{"compound": "second intermediate state on the reaction path for W–O bond rupture by H2SO4 in water-solvated WO2(OH)-OWO2OH (cluster model for WO3)", "system": "3 further explicit waters, etchant at 1 mol/L, its parts already together, a path on which the metal first binds the new group; at this point: with the bond whole and a new group other than water on the metal", "method": "ωB97M-V/SMD//B3LYP-D4", "W–O(leaving group) Wiberg bond index": 0.80}
{"compound": "α-quartz silicon dioxide", "system": "substitutional zirconium impurity at the silicon site complexed with a copper interstitial defect, q = +2, S = 1/2, approximately C1 symmetry", "method": "HSE06", "total spin-up minus spin-down population of the Cu atoms [electrons]": 0.78, "total spin-up minus spin-down population of the O atoms [electrons]": 0.22, "total spin-up minus spin-down population of the Si atoms [electrons]": 0.00, "total spin-up minus spin-down population of the Zr atoms [electrons]": 0.00}
{"compound": "non-crystalline Hf2Si2O5N2", "system": "reaction Si-N + HCl → Si-Cl + H-N of one molecule with one Si-N bond, at one 1.72 Å bond picked as typical, with the attacked Si bonded to 2 O and 2 N, and the leaving N to 3 Si at angles of 109° and 128° to the bond, before the molecule comes", "method": "r2SCAN+rVV10", "remark": "a learned potential made the glass", "net atomic charge on the attacked Si (Bader) [e]": 3.15, "Bader charge of the leaving nitrogen [e]": -2.31}
{"compound": "GaF3(01-12) with a single GaF3 unit added", "system": "reaction Ga(C2H5)2* + F* + Zn(C2H5)2(g) → Ga(C2H5)3* + ZnF(C2H5)(g) at the added Ga atom (originally bonded to 6 F), surface unit cell of 2.01 nm²", "method": "ωB97M-V//r2SCAN+rVV10", "remark": "not checked against measurements; a state may be metastable", "reaction energy of ligand uptake [eV]": 0.53}